| compound | symmetry | case | method | result |
|---|---|---|---|---|
| Cu2O2Sr | #141 | +2% (110) biaxial strain, out-of-plane dimension fixed | PET-OMat-S (machine-learned potential) | E(ε) − E(0) 7.360 meV/atom; average in-plane stress (tensile positive) 3.652 GPa |
| GeSi3Sn3 | #8 | [001]–[010] shear strain: +2.25% | r2SCAN | E(ε) − E(0) 2.004 meV/atom; shear stress 1.083 GPa |